Calculated properties

| Crystal | Space group | Case | Method | Remark | Result |
|---|---|---|---|---|---|
| V4GeSe8 | F-43m | Sb substituting for Ge, 1 in 4 | DFT-LDA | doubtful: the result may owe much to the strain of another method's geometry | DOS near EF (about ±0.4 eV) 0.545 states/eV per atom; degree of spin polarisation around EF 37.11 %; total magnetic moment per cell 25.9 Bohr magnetons; largest local spin magnetic moment μ_spin 2.049 Bohr magnetons |
| Ga4BP5 | R3m | (11-20) face, film thickness 7.4 Å | HSE06 hybrid DFT | - | surface energy 0.68 J/m2 |
| WSi | P4/nmm | Ge substitutional on Si, 1/16 substitution | r2SCAN+SOC | - | DOS near EF (about ±0.4 eV) 0.255 states/eV per atom |
| GaAl2Te3 | C2/m | freestanding sheet, 2-layer-thick film | PBEsol+D3(BJ) | - | ionisation energy 4.83 eV |
| Sr2Ag2ZrS5 | C2/m | neutral Sr vacancy, 30-atom supercell, elemental reference states | r2SCAN meta-GGA | - | defect formation energy 6.21 eV |
| SrRu2SiP | I4mm | (100) face, film thickness 4.1 Å | BEEF-vdW | - | theoretical E_gap 0.00 eV |
| IrRhCoAl3 | P4mm | (110) face, film thickness 4.2 Å | PBEsol+SOC | - | theoretical E_gap 0.00 eV |
| Sc2CS | P63/mmc | (11-20) face, film thickness 6.8 Å | r2SCAN+rVV10 | - | EA 3.08 eV |
| Sr2Cu3S3O2 | Imm2 | - | DFT (PBEsol) | - | formation enthalpy -1.04 eV/atom |
| In3GaN2As2 | Amm2 | - | r2SCAN meta-GGA | - | unit-cell edge length a 3.789 angstrom; lattice parameter b 7.781 angstrom; c-axis lattice parameter 10.89 angstrom |
| Cr2ZrS4 | - | (001)-oriented slab, ~11 Å thick, indexed on the ordered crystal's axes, outermost S replaced by O | HSE06 hybrid DFT | - | magnetization M 1.05 μB per atom |
| Cu2NiO3 | Pmmn | - | DFT (PBEsol) | not the ground state | DOS near EF (about ±0.4 eV) 0.484 states/eV per atom; degree of spin polarisation around EF 1.77 %; largest local spin magnetic moment μ_spin 1.378 Bohr magnetons |
| Y6ZnSe5 | C2/m | neutral Se vacancy (site 3 of 3), 36-atom supercell, elemental reference states | PET-OMat-S (machine-learned potential) | - | defect formation energy 4.00 eV |
| Y6ScInN8 | P2/m | Zr substituting for Y (site 1 of 4), 1 in 12 | r2SCAN meta-GGA | - | unit-cell edge length a 5.893 angstrom; lattice parameter b 3.396 angstrom; c-axis lattice parameter 11.19 angstrom; average distance from the dopant site to its 6 nearest neighbors 2.295 angstrom; volume change per atom -1.448 % |
| Ta5Fe | P4/mmm | (110) surface, 4.5 Å film | HSE06 hybrid DFT | doubtful | electron work function 4.65 eV |
| Zr4GaPN2 | P-6m2 | neutral interstitial P, 32-site supercell | HSE06 hybrid DFT | - | DOS near EF (about ±0.4 eV) 0.254 states/eV per atom |